Calculations on one impact of a neutral 5 eV Cl atom on rearranged form of amorphous Si3N4 with NH2 and NH (incident along the normal, on a line that passes 1.12 Å from N 4.2 Å below the top and 0.41 Å from Si 5.2 Å below the top, slab at 0 K, at the moment of the greatest force on the projectile) with r2SCAN molecular dynamics (remark: one trajectory, not a mean; a learned potential made the glass) yield a force on the projectile of 5.4 eV/Å, a distance from the projectile to the nearest H atom of 2.01 Å, a depth of the projectile (below the host's highest atom, negative above it) of 3.13 Å and a kinetic energy of the projectile of 1.24 eV.

Calculations on Ga migration by the interstitial mechanism in α-quartz GeO2 (P3121) (path: the lowest for long-range travel along one line, charge +3) with DFT-HSE06 (remark: a rival form or path lies close; not checked against measurements) yield a lowest principal value of the saddle's elastic dipole less the ground state's orientation average (positive if it expands the crystal) of -2.9 eV, a middle principal value of the saddle's elastic dipole less the ground state's orientation average (positive if it expands the crystal) of -0.4 eV and a highest principal value of the saddle's elastic dipole less the ground state's orientation average (positive if it expands the crystal) of 2.1 eV.

With r2SCAN+rVV10, we obtain for cubic (B1) Al0.75Sc0.25N with 8.33% cation-site Si and 8.33% anion-site C substitution (stress-free, one quasi-random Al32Sc12Si4C4N44 cell) a volume per cation site of 18.33 Å³.

With r2SCAN on r2SCAN+rVV10 geometries, we obtain for the reaction Nb-O + HBr → Nb-Br + H-O of one molecule with one Nb-O bond in amorphous-phase Nb2O5 (at one 1.91 Å bond picked as typical, with the attacked Nb bonded to 5 O, and the leaving O to 2 Nb at an angle of 151° to the bond) (remark: the same calculation in r2SCAN+rVV10 missed its lab check on reaction energies; a learned potential made the glass; other bonds change too; the search is unsure in glasses with a metal; the molecule splits at another bond first; the attacked bond doesn't fully break) a reaction energy (from the free gas and the empty glass, negative if favourable) of 0.32 eV.

Calculations on the mean spectrum of 8 random O atoms in amorphous In-Ga oxide (In:Ga = 1:2) (defect-free, quenched sample 5, 1 eV broadening, energy scale calibrated to ZnO's measured peak) with r2SCAN with half a core hole (remark: such values missed their lab check; a learned potential made the glass) yield an onset of the O K-edge absorption (where the cross-section reaches 0.25 Mb) of 532.03 eV, a centroid of the O K-edge absorption (over 528 to 548 eV) of 538.84 eV, a peak energy of the O K-edge absorption (1st of 2 peaks) of 534.3 eV and a peak energy of the O K-edge absorption (2nd of 2 peaks) of 536.6 eV.

With optB88-vdW//rev-vdW-DF2, we obtain for the overall reaction 4 TiF4(g) + 6 SiH2I2(g) → TiSi2(s) + 3 TiI4(g) + 4 SiF4(g) + 6 H2(g) (remark: this method missed its lab check, putting depositions too far uphill) an electronic reaction energy of -5.23 eV, a reaction free energy with each gas at 1 bar (200 °C) of -5.87 eV, a reaction free energy with each gas at 1 bar (300 °C) of -5.98 eV and a reaction free energy with each gas at 1 bar (400 °C) of -6.12 eV.

With ωB97M-V/SMD//B3LYP-D4, we obtain for the aqueous cleavage of the Si-O bond of Si(OH)F2-OH by F⁻ with NH4⁺ (3 further explicit waters, etchant at 1 mol/L, its parts already together, an alternative to the lowest path found, associative path) (remark: this method missed its lab check) a Gibbs energy barrier at 25 °C (largest rise from the reactants or any minimum reached first) of 62.5 kJ/mol.

With ωB97M-V/SMD//B3LYP-D4, we obtain for the aqueous oxidation of the Ge-Ge bond of GeH-Ge at a corner of a ten-atom cage cut from germanium and capped with H, as on a (111) face (a cluster model of germanium) by HO2⁻ (3 further explicit waters, etchant at 1 mol/L, multistep oxidation) (remark: this method missed its lab check; no saddle was found, so a constrained structure stands in for it) an electronic energy of the first transition state relative to the separated reactants (Ge-O forms) of 45.8 kJ/mol.

Calculations on a C atom (in C12H10Co2O6; bonded to O and Co; one of 5 alike) of reacted dicobalt hexacarbonyl tert-butylacetylene (rearranged) on (110) surface of molybdenum with a 2×1 superstructure of oxygen in threefold hollows at half-monolayer coverage (coverage 0.55 per nm²) with RPBE ΔSCF on r2SCAN+rVV10 geometries (remark: not checked against measurements; other products may be lower) yield a core-level C 1s binding-energy shift (relative to C bonded to O and Co in gaseous CCTBA, a mean over 6 such atoms, after adding the adsorbate-free surface's work function) of -1.48 eV.

Calculations on the etch step (*NH)SiF2(CH3) + HF(g) + NH3(g) → *NH2 + NH3(g) + SiF3(CH3)(g) (HF breaking the last Si-N back bond, with NH3 as the proton's relay) on single-silanol-terminated (101) surface of α-cristobalite SiO2 with a hydroxyl density of 4.9 nm⁻² (1.63 nm² cell) with r2SCAN+rVV10 (remark: this method missed its lab check on barriers; a lower path may exist) yield a transition-state energy (relative to the separated reactants) of -1.16 eV and a reverse barrier (from an intermediate) of 0.30 eV.

With DFT-r2SCAN, we obtain for Ar diffusing interstitially in RuSi (ruthenium silicide) (#221) (at rest Ar takes a site of Si and pushes that atom out, at the highest saddle for diffusion in three dimensions, Ar next to 2 Si and 4 Ru, host Si displaced off the lattice sites) a Bader charge of Ar of -0.38 e and a Bader volume of Ar of 12.6 Å³.

Calculations on a N vacancy defect paired with Ga-site Mn (Vac_N–Mn_Ga) in wurtzite GaN (net spin 3 μB at charge +2 and 4 μB at charge +1) with DFT-HSE06 yield a transition level above valence band (+2/+1) of 0.63 eV and a transition level below conduction band (+2/+1) of 2.58 eV.

With PBEsol ΔSCF on r2SCAN+rVV10 geometries, we obtain for a Ti atom (in F3Ti; bonded to 3 F, and to 2 O of the surface) of the adsorbed product of the step O-H* + TiF4 → O-TiF3* + HF on hydroxylated (001) surface of anatase TiO2 with 4.7 terminal OH groups per nm² (coverage 0.78 per nm²) (remark: its lab check passed, but had no case like this; the real surface's full reconstruction is left out; the product may have lower forms; less sure, as electrons probably drifted into a level that the hole pulls down; less sure for a transition metal in a compound) a core-level Ti 2p3/2 binding-energy shift (relative to the substrate's own line) of 0.64 eV.

Calculations on polar orthorhombic (Pca21) Hf0.5Zr0.5O2 with Sr on 3.12% of the cation sites and W on 3.12% of the cation sites (stress-free, one quasi-random Hf15Zr15SrWO64 cell) with DFT (LDA) (remark: not checked against measurements) yield a mean optical permittivity of 5.38.

With DFT-r2SCAN, we obtain for Sb-site Te paired with Sb-site Si (Te_Sb–Si_Sb) in GaSb-I (charge 0, Cs symmetry, local vibrational mode: the 2nd highest of 3) a harmonic wavenumber of 360 cm-1, a harmonic wavenumber (64-site cell, one k-point) of 365 cm-1 and a harmonic wavenumber (³⁰Si in place of ²⁸Si at the defect's Si) of 350 cm-1.

With B3LYP-D4/C-PCM, we obtain for the third intermediate in the aqueous cleavage of the Si-N bond of SiF2-NH in the ring SiF2NH(SiH2NH) (a cluster model of silicon nitride) by F⁻ (3 further explicit waters, etchant at 1 mol/L, associative path; at this point: adduct) a Si-N distance (bond to the leaving group) of 1.996 Å.

Calculations on In-site Zn paired with O-site N (Zn_In–N_O) in bixbyite In2O3 (#206) (charge +3, spin 1/2, on the In site with 6 O at a mean 2.19 Å, about C1 symmetry, nucleus: O with 1 N at 1.33 Å and 2 In at 2.29 to 2.31 Å, 1.33 Å from the atom with the most spin, mean of 2 alike) with PBEsol on HSE06 geometries yield an isotropic ¹⁷O hyperfine coupling a of -7.67 MHz, an axial ¹⁷O hyperfine coupling b (A∥ = a + 2b) of -26.6 MHz, a quadrupole coupling eQVzz/h of ¹⁷O of -10.7 MHz and a net spin on the atom (in its Voronoi cell) of 0.158 electrons.

Calculations on C on O's site next to C on O's site in α-Al2O3 (R-3c) (in its lowest form at each charge) with DFT-HSE06 (remark: the supercell may bias an open shell's anisotropy; not checked against measurements) yield a lowest principal value of the elastic dipole (positive if it expands the crystal) (charge +1, Fermi level at the valence band top) of 5.6 eV, a middle principal value of the elastic dipole (positive if it expands the crystal) (charge +1, Fermi level at the valence band top) of 14.0 eV and a highest principal value of the elastic dipole (positive if it expands the crystal) (charge +1, Fermi level at the valence band top) of 28.3 eV.

Calculations on an O atom (neighbours Ga at 1.83 Å (which has 4 O), Ga at 1.90 Å (3 O), Zn at 2.09 Å (4 O); 2.79 Å from the defect) at interstitial H (charge -1; as H on metal; nearest metals Ga at 1.6 Å, Ga at 2.7 Å, Zn at 3.0 Å, Zn at 3.0 Å and Ga at 3.1 Å) in amorphous GaZnO_x (Ga/Zn = 2/1) with DFT-r2SCAN (remark: such values missed their lab check; a learned potential made the glass; usually not the lowest form at this charge) yield a quadrupole coupling C_Q of ¹⁷O of 5.32 MHz and a field-gradient asymmetry η of 0.75.

Calculations on Ti-site Os (Os_Ti) in tetragonal SrTiO3 (charge +2, spin 1, about C1 symmetry, nucleus: O with 1 Os at 1.88 Å, 1 Ti at 2.12 Å and 2 Sr at 2.71 to 2.79 Å, 1.88 Å from the atom with the most spin, mean of 2 alike) with DFT-HSE06 (remark: some of the distortion may be the host's own) yield a principal ¹⁷O hyperfine value (smallest in size) of 4.53 MHz, a principal ¹⁷O hyperfine value (middle in size) of 7.41 MHz, a principal ¹⁷O hyperfine value (largest in size) of -20.4 MHz and a core-polarization part of the isotropic ¹⁷O hyperfine coupling of 5.55 MHz.

With ωB97M-V//r2SCAN+rVV10, we obtain for the etch reaction CuCl(s) + CH4(g) → Cu(CH3)(g) + HCl(g) of bulk CuCl (F-43m) (remark: only r2SCAN+rVV10 has a lab check's verdict) an overall reaction energy per atom removed of 3.90 eV.

With PBEsol on HSE06 geometries, we obtain for P-site Si (Si_P) in zinc-blende GaP (#216) (charge 0, spin 1/2, about Cs symmetry, nucleus: Ga with 3 P at 2.35 to 2.39 Å and 1 Si at 2.37 Å, 2.37 Å from the atom with the most spin, mean of 2 alike) (remark: probably depends on the cell's size; sensitive to the k-mesh; the isotropic part lacks core polarization) an isotropic ⁶⁹Ga hyperfine coupling a of -5.17 MHz and an axial ⁶⁹Ga hyperfine coupling b (A∥ = a + 2b) of 4.27 MHz.

Calculations on the equilibrium [Ba(C2HO4)(H2O)7]⁺ + H2O ⇌ [Ba(C2O4)(H2O)8] + H⁺ in aqueous solution (ligand, in any protonation state: oxalate) with r2SCAN-D4/SMD//B3LYP-D4 with no outer waters and a literature proton hydration energy (remark: the same calculation in ωB97M-V/SMD missed its lab check; the method's mean absolute error on like measurements is 4.0 log units) yield a pKa at 25 °C of 7.7.

Calculations on I bound to the Si vacancy in RhSi (rhodium silicide) (#62) (I next to 6 Rh and 4 Si, including the vacancy's formation, I taken from HI with release of H2, removed Si referred to the pure element) with PBEsol on rescaled r2SCAN geometries (remark: not checked against measurements) yield a solution energy (without zero-point energy) of 3.64 eV and a solution energy (with zero-point energy from r2SCAN) of 3.66 eV.